single N adatom on clean MgO(100) by transition-state theory on HSE06//r²SCAN+rVV10 with r²SCAN+rVV10's prefactor (remark: the same calculation in r2SCAN+rVV10 missed its lab check on barriers; assumes that the spin changes freely along the path) → rate per path of hopping in the easiest direction (25 °C) 2.1 s⁻¹, rate per path of hopping in the easiest direction (100 °C) 1500 s⁻¹, rate per path of hopping in the easiest direction (250 °C) 2.6e+06 s⁻¹, rate per path of hopping in the easiest direction (400 °C) 1.7e+08 s⁻¹
monoclinic zirconia (space group #14), Ge–La complex (GeZr–LaZr), ground-state configuration in each charge state by HSE06 (remark: the pair may not be bound; not checked against measurements) → lowest principal value of the elastic dipole (positive if it expands the crystal) (charge -3, Fermi level at the valence band top) 26.5 eV, middle principal value of the elastic dipole (positive if it expands the crystal) (charge -3, Fermi level at the valence band top) 28.8 eV, highest principal value of the elastic dipole (positive if it expands the crystal) (charge -3, Fermi level at the valence band top) 39.3 eV
aqueous [Cu(C5H7O2)2]⁻, distorted trigonal planar, singlet, ligand bound by 1 C and 2 carbonyl O; ligand, in any protonation state: acetylacetonate by ωB97M-V/SMD//B3LYP-D4 with no outer waters → HOMO energy -8.123 eV, LUMO energy (may be a diffuse state) 0.908 eV, continuum solvation energy -259.8 kJ/mol, dipole moment (about the center of mass) 13.26 D
4H-silicon carbide (space group #186), vacancy–H complex (V_Si–H_i), ground-state configuration in each charge state by DD-r²SCAN (remark: not checked against measurements) → relaxation volume (charge 0) 3.9 Å³, slope of the formation energy with tensile biaxial strain in the (001) plane (charge 0) -89 meV/%, slope of the formation energy with tensile strain under uniaxial stress along [100] (charge 0, minimum over orientations) -49 meV/%, slope of the formation energy with tensile strain under uniaxial stress along [100] (charge 0, maximum over orientations) -28 meV/%
AuAl2 (purple plague) (space group #225), Li atom occupying an Au lattice site (LiAu), chemical-potential range limited by precipitation of the pure elements or by vacancies forming spontaneously, without other compounds as competing phases by r2SCAN (remark: not checked against measurements) → solution energy (Au-rich, Li from bulk Li) 2.53 eV, solution energy (Al-rich, Li from bulk Li) 1.08 eV
amorphous In-Ga mixed oxide with a molar In-to-Ga ratio of 1:2, O atom (bonded to 1 In and 2 Ga; 2.67 Å from the defect) at an O vacancy holding one H (charge -1; as H on metal; the missing O was bonded to 3 Ga; nearest metals Ga at 1.6 Å, Ga at 2.1 Å, Ga at 2.9 Å, In at 3.1 Å and In at 3.4 Å) by LAK on r²SCAN geometries (remark: such values missed their lab check; a learned potential made the glass; metals trap two of the electrons, and in HSE06 such forms are almost never as stable as charge +1; includes a lasting rearrangement of the glass) → quadrupole coupling C_Q of ¹⁷O 4.67 MHz
amorphous Ga-Zn oxide (Ga:Zn = 1:1), O atom (bonded to 3 Ga; 2.68 Å from the defect) at an O vacancy holding two H (charge 0; as two H on metals; the missing O was bonded to 2 Ga and 1 Zn; nearest metals Ga at 1.7 Å, Ga at 2.9 Å, Ga at 3.1 Å, Zn at 3.6 Å and Ga at 3.7 Å) by HSE06 on r²SCAN geometries (remark: such values missed their lab check; a learned potential made the glass; includes a lasting rearrangement of the glass) → quadrupole coupling C_Q of ¹⁷O 4.73 MHz
zinc-blende gallium arsenide, Cu–Ga complex (CuGa–GaAs), charge -2, atom: Cu with 3 As at 2.33 Å and 1 Ga at 2.66 Å, part of the defect by PBEsol ΔSCF on r²SCAN geometries (remark: such values missed their lab check, which had only other elements; one k-point can split like atoms by about 0.3 eV; less sure, as charge may have moved towards the hole) → core-level Cu 2p binding-energy shift (relative to Cu on Ga's site at charge -2) 0.48 eV
reaction Ti(C6H6)2(g) + 2/3 Si3H8(g) → TiSi2(s) + C6H6(g) + 3 C2H2(g) + 8/3 H2(g) by ωB97M-V with measured sublimation enthalpies and rev-vdW-DF2's formation energy of the solid (remark: this method missed its lab check) → reaction enthalpy at 298 K 3.49 eV
Fe_5 on one layer of hexagonal BN (h-BN), not reacted with the substrate by PBEsol (remark: the same calculation in r2SCAN+rVV10 missed its lab check) → energy of the heaped or upright form less the flat-lying form -0.89 eV
a shorted capacitor of wurtzite Al0.67Sc0.33N (0001) between Ti-ended TiN(111) electrodes, 8 cation planes thick, ordered alloy with zigzag chains of the rarer cation, rock-salt TiN strained to fit the film, single domain, with 1/3 O added for each outermost cation at its top interface, polarized toward the top interface, planes counted from the interface that the polarization points away from by r²SCAN+rVV10 (remark: not checked against measurements; the electrode is strained by up to 5.6%) → density of states at the Fermi level in cation plane 1 0.060 per eV per cation, density of states at the Fermi level in cation plane 2 0.0072 per eV per cation, density of states at the Fermi level in cation plane 3 0.00078 per eV per cation, density of states at the Fermi level in cation plane 4 0.00010 per eV per cation, density of states at the Fermi level in cation plane 5 0.00013 per eV per cation, density of states at the Fermi level in cation plane 6 0.00078 per eV per cation
otherwise bare GaN(10-10), reaction B(C2H5)3(g) + NH2* → NH(B(C2H5)2)* + C2H6(g) (exchange with a surface group; the two bonds swap partners) at a surface Ga atom, H* on an N next to the site, 1.32 nm² cell by RPBE//r²SCAN+rVV10 (remark: not checked against measurements) → activation barrier (from an intermediate) 1.17 eV, transition-state energy (relative to the separated reactants) 0.62 eV, reverse barrier (from the adsorbed products) 1.36 eV
Si2N2O (disilicon dinitride oxide) (space group #36), Bi atom occupying a Si lattice site (BiSi), total magnetic moment 1 μB for q = 0 and 0 μB for q = -1 by HSE06 → mass-weighted displacement ΔQ between the charge states (0/-1) 4.98 amu^½ Å, largest displacement of an atom between the charge states (0/-1) 0.53 Å
Sb_2 cluster on a 1T-SnS2 monolayer, most stable structure located, not reacted with the substrate by HSE06+D3(BJ)//r²SCAN+rVV10 (remark: the same calculation in r2SCAN+rVV10 missed its lab check) → binding energy per atom against isolated adatoms (positive if bound) 0.81 eV, energy to detach one atom as an isolated adatom 1.61 eV, binding energy per atom against free atoms (positive if bound) 1.65 eV
adsorbate-free Ta (110) facet, O atom (in CO; bonded to C, and to 2 Ta of the surface) of the adsorbed product of the step W(CO)5* → W(CO)4* + CO* (earlier: W(CO)6 dissociates at its bond to CO), coverage = 0.81/nm2 by r²SCAN ΔSCF on r²SCAN+rVV10 geometries (remark: its lab check passed, but had no case like this; the product may have lower forms) → core-level O 1s binding energy (from the Fermi level, calibrated to one measured line) 531.52 eV
near-interfacial La atom occupying one Si site in a stack of SiO2 on the polar planes of 4H-SiC, 0.9 Å deep in 4H-SiC from interface 2, SiO2 on the (000-1) C face, 4-fold C-coordinated site by HSE06 (remark: one site in one model) → net spin moment (charge state +1) 0.00 μB, length of the La atom's shortest bond, to C (charge state +1) 2.310 Å, intrinsic atomic orbital (IAO) charge of the La atom (charge state +1) 0.70 e
reaction TiCpCl3* + SiH3* → TiCpCl2* + SiH3Cl* on Si/Ti-terminated Ti5Si3(0001) by r²SCAN+rVV10//rev-vdW-DF2 (remark: this method puts whole depositions too far uphill; run without spin, with rev-vdW-DF2's change with spin added; the program warned about an electronic state; an adsorbate's ring lies on the surface, and has nearly left its metal) → reaction energy (each species adsorbed separately) -1.04 eV
amorphous Al2O3 on amorphous In3GaZn2O8, Ga atom (bonded to 5 O at 1.84 to 2.11 Å; 3.0 Å from the defect's centre; at the interface) at an O vacancy with added N (charge +3; spin moment 2 μB; 1.1 Å into the amorphous In3GaZn2O8 from the interface) in a stack by HSE06 (remark: one small model of the interface; includes a wider rearrangement of the stack; atoms move off their sites) → intrinsic-atomic-orbital (IAO) charge of Ga (ground state) 1.10 e
hydroxylated anatase TiO2(001), with 4.7 terminal OH per nm², Cl atom (in ClHOTi; bonded to Ti) of the adsorbed product of the step (O)2TiCl2* + H2O → (O)2TiCl(OH)* + HCl (earlier: TiCl4 binds at O-H and loses Cl as HCl, then the grafted group loses Cl as HCl to another O-H), coverage 0.78 per nm² by r²SCAN ΔSCF on r²SCAN+rVV10 geometries (remark: not checked against measurements; the real surface's full reconstruction is left out; the product may have lower forms) → core-level Cl 2p3/2 binding-energy shift (relative to Cl bonded to Ti in gaseous TiCl4) -1.82 eV, initial-state part of the Cl 2p3/2 shift (relative to Cl bonded to Ti in gaseous TiCl4) -0.88 eV, final-state (screening) part of the Cl 2p3/2 shift (relative to Cl bonded to Ti in gaseous TiCl4) -0.94 eV
α-quartz silica (space group #154), Al–K complex (Al_Si–K_i), charge +1, spin 1/2, about C1 symmetry, nucleus: Si with 4 O at 1.60 to 1.63 Å, 3.47 Å from the atom with the most spin by PBEsol on HSE06 geometries (remark: HSE06, which gave the structure, may spread the hole too far) → net spin on the atom (in its Voronoi cell) 0.000 electrons
polar Pca2₁ HfO2 containing Sc on 6.25% of cation sites together with compensating O-site vacancies on 1.56% of O sites, uniform switching with polar-spacer interchange, (111) film, ε_biax = -3%, one quasirandom Hf30Sc2O63 cell by HSE06 on r²SCAN+rVV10 geometries → calculated band gap (at the transition state) 5.38 eV
amorphous SiOCN with 11% H (modelled as Si40O40N18C10H14), reaction Si-C + HCl → Si-Cl + H-C of one molecule with one Si-C bond, at one 1.98 Å bond picked for a low transition state, with the attacked Si bonded to 3 O and 1 C, and the leaving C to 2 H and 2 Si at angles of 101°, 102° and 140° to the bond by rev-vdW-DF2 on r²SCAN+rVV10 geometries (remark: not checked against measurements; the glass is a bond-switching model; includes a lasting rearrangement of the glass) → energy of the molecule beside the bond before it reacts (relative to the free gas and the empty glass) 0.26 eV
rhombohedral perovskite lanthanum aluminate, Zn interstitial (Zn_i) by r²SCAN with HSE06 band edges (remark: a lower state may be missing) → zero phonon line (hole capture at charge +1) 4.30 eV, relaxation energy (hole capture at charge +1) 0.86 eV, mean phonon energy (hole capture at charge +1) 58 meV, lower bound on the Huang Rhys factor (hole capture at charge +1) 14.8, classical barrier to nonradiative capture (hole capture at charge +1) 3.45 eV, emission width at 300 K (hole capture at charge +1) 0.58 eV
adsorbate-free Pt (111) facet, surface Pt atom (bonded to 9 Pt, and to N of the adsorbate; 0.2 Å above the adsorbate-free surface's top heavy atom) beside intact adsorbed pyridine, coverage = 0.94/nm2 by r²SCAN on r²SCAN+rVV10 geometries → Bader charge of Pt (ground state) 0.14 e, Bader charge of Pt (with the core hole, counting its charge) 0.17 e
amorphous phase of In-Ga-Zn-O with 2:1:3 cation stoichiometry, O atom (bonded to 1 In and 2 Zn; 3.27 Å from the defect) at an O vacancy holding two H (charge +2; as one H on metal and a hydroxyl; the missing O was bonded to 3 In and 1 Zn; nearest metals In at 2.1 Å, In at 2.1 Å, Zn at 2.5 Å, In at 2.6 Å and Zn at 3.2 Å) by HSE06 on r²SCAN geometries (remark: such values missed their lab check; a learned potential made the glass) → quadrupole coupling C_Q of ¹⁷O 4.30 MHz
excess hydrogen atom in a-W2C, mean of the per-cell values by r²SCAN on a learned potential's geometries (remark: a learned potential made the glass) → mean hop length along the easiest endless path 1.6 Å
monoclinic hafnium oxide (space group #14), Ba–vacancy complex (BaHf–VO), charge -1, spin 1/2, on the O site with 3 Hf at a mean 2.08 Å, about C1 symmetry, nucleus: O with 4 Hf at 2.07 to 2.25 Å, 5.52 Å from the atom with the most spin by HSE06 → isotropic ¹⁷O hyperfine coupling a -8.31 MHz, axial ¹⁷O hyperfine coupling b (A∥ = a + 2b) -1.36 MHz, net spin on the atom (in its Voronoi cell) 0.010 electrons, net s spin on the atom (in its PAW sphere) 0.001 electrons, net p spin on the atom (in its PAW sphere) 0.005 electrons
Ge(100)-2×1 with the dangling bond of every dimer atom saturated by one F, etch step (*Ge)2(*GeF)GeF + Br2(g) → (*Ge)2GeBrF + *GeBrF (Br2 breaking the Ge-Ge dimer bond), simulation cell of 1.28 nm² by HSE06-D3(BJ)//r²SCAN+rVV10 (remark: not checked against measurements) → adsorption energy before reaction (negative if bound) -0.29 eV, reaction energy (from the separated reactants to the product) -2.79 eV
the reaction RuO* → Ru* + O* on Al/Ru-terminated RuAl(110) by RPBE//rev-vdW-DF2 (remark: this method puts whole depositions too far uphill) → reaction energy (each species adsorbed separately) -0.16 eV
adsorbate-free Mo (110) facet, Al atom (in C2H6Al; bonded to 2 C, and to 3 Mo of the surface) of the adsorbed product of the step AlHMe2 → AlMe2* + H*, coverage = 0.89/nm2 by r²SCAN ΔSCF on r²SCAN+rVV10 geometries (remark: not checked against measurements; the product may have lower forms) → core-level Al 2p3/2 binding-energy shift (relative to Al bonded to H and 2 C in gaseous AlHMe2, after adding the adsorbate-free surface's work function) -2.93 eV, initial-state part of the Al 2p3/2 shift (relative to Al bonded to H and 2 C in gaseous AlHMe2, after adding the adsorbate-free surface's work function) 0.62 eV, final-state (screening) part of the Al 2p3/2 shift (relative to Al bonded to H and 2 C in gaseous AlHMe2, after adding the adsorbate-free surface's work function) -3.55 eV
hydrogen-passivated (2×1) reconstruction of the silicon (001) surface, outside the reaction site, reaction Ge2H5* → GeH* + GeH4(g) (elimination from an adsorbed fragment; the group's GeH3 leaves with one of its own H atoms) at the two atoms of one dimer (Ge-Ge2H5 and Ge-H), A = 2.36 nm² per surface cell by RPBE//r²SCAN+rVV10 (remark: not checked against measurements) → activation barrier (largest rise from a minimum to a saddle) 1.55 eV
the gas-phase protolysis W(CH3)4(OH)2 + H2O → W(CH3)3(OH)3 + CH4 by ωB97M-V//ωB97X-D3(BJ) (remark: this method missed its lab check on transition metals' reaction enthalpies) → reaction enthalpy at 298 K -120.5 kJ/mol, Gibbs energy of reaction at 100 °C and 1 bar -117.8 kJ/mol, Gibbs energy of reaction at 200 °C and 1 bar -116.9 kJ/mol, Gibbs energy of reaction at 300 °C and 1 bar -115.8 kJ/mol, Gibbs energy of reaction at 400 °C and 1 bar -114.7 kJ/mol